Calculated properties

Compound  Space group  Case  Functional  Result  expt.
rhombohedral K₂H₆PbO₆  R3̄, no. 148  -  HSE06  calculated widest gap in the density of states around E_F 3.899 eV; calculated HOMO-LUMO energy gap ΔE_HL 3.899 eV  -
rhombohedral Pt₃Cu₄Al  R3m, no. 160  (112̄0) face, 4.1 Å film  r2SCAN  surface energy per unit area 1.81 J/m^2  -
tetragonal V₄MoMn₅  P4/mmm, no. 123  -  SevenNet-l3i5 (machine-learned potential)  mean atomic volume 12.1 A^3/atom  -
monoclinic InGa₆P₂As₅  Cm, no. 8  neutral Ga vacancy (site 1 of 6), 28-atom cell, from the pure elements  PBEsol  formation energy E_f 3.37 eV  -
hexagonal Mn₅Ni  P6̄2m, no. 189  (101̄0) face, 3.7 Å film  PBEsol  DOS near E_F (about ±0.2 eV) 1.699 states/eV per atom  -
SiC  Amm2  -  r2SCAN  a-axis length 3.089 Å; lattice parameter b 6.308 Å; lattice parameter c 8.962 Å; theoretical density 3.050 g/cc; average nearest-neighbour interatomic distance 1.800 Å; minimum nearest-neighbour distance 1.665 Å  SiC (2H wurtzite, P63mc): density = 3.2 g/cm³ (single crystal, X-ray density, X-ray diffraction)
tetragonal SrYGa₄  I4̄m2, no. 119  -  r2SCAN  mean atomic volume 22.8 A^3/atom  -
tetragonal BaSr₃In₄P₄  I4mm, no. 107  -  r2SCAN  DOS near E_F (about ±0.4 eV) 0.245 states/eV per atom; polycrystalline shear modulus in the Voigt-Reuss-Hill approximation 23.78 GPa; aggregate Young's modulus Y (VRH) 58.62 GPa; Γ-point frequency of the computational cell's topmost phonon branch 335.0 1/cm; energy of mixing ΔE_mix (reference states: SrInP and BaInP, both in space group P4/nmm) 10.89 meV per atom; Voigt-Reuss-Hill Poisson ratio ν_VRH 0.232  -